With LAK on r²SCAN geometries, we obtain for an In atom (bonded to 5 O; to 6 O without the defect; 2.73 Å from the defect) at an O vacancy (charge 0; the missing O was bonded to 2 In, 1 Ga and 1 Zn; nearest metals Zn at 1.8 Å, In at 1.9 Å, In at 2.7 Å, Ga at 3.3 Å and Ga at 3.5 Å) in amorphous InGaZnO4 (cooled at 270 K/ps) (remark: such values missed their lab check, which had only other elements; a learned potential made the glass; includes a lasting rearrangement of the glass) a ¹¹⁵In C_Q of -139 MHz.